Simulation summary

Formula, System, Method, Remark, C_Q (e²qQ/h) of ²H [MHz], Electric field gradient asymmetry parameter
low-density non-crystalline InGaZnO4 (mass density 5.24 g/cm³), "H atom (of a hydroxyl; nearest O at 1.005 and 1.68 Å; its O has Ga at 1.88 Å (which has 4 O), Zn at 1.93 Å (4 O)) at interstitial H (charge +1; as a hydroxyl; nearest metals Ga at 2.5 Å, Zn at 2.5 Å, Zn at 2.9 Å, In at 3.1 Å and In at 3.4 Å)", DFT-r2SCAN, "such values missed their lab check, which had only other elements; a learned potential made the glass", 0.183, 0.13